Simulation summary

We ran r²SCAN+rVV10 on W(110) under 1.5% of biaxial compression and found that its d-band centre of top-layer W relative to the Fermi level is -0.02 eV.